r2SCAN+D4 run on (001)-oriented orthorhombic sulfur surface in Pnnm finished: surface energy σ = 0.12 J/m²